DFT results

At the r2SCAN level, CaRh3O4 (space group Pm-3n, cubic) shows a ⟨μ_spin(Rh)⟩ including induced moments of 0.36 μB.
According to r2SCAN, GaPaV2O8 (space group Cmmm, orthorhombic) has a ⟨μ_spin(V)⟩ including induced moments of 1 μB.
At the r²SCAN+U+rVV10 level, NaTl2TiBr6 (space group P-1) shows a ⟨μ_spin(Ti)⟩ including induced moments of 1 μB.
According to r²SCAN+U+rVV10, CoHfBr6 (space group P-31c, trigonal) has a ⟨μ_spin(Co)⟩ including induced moments of 3 μB.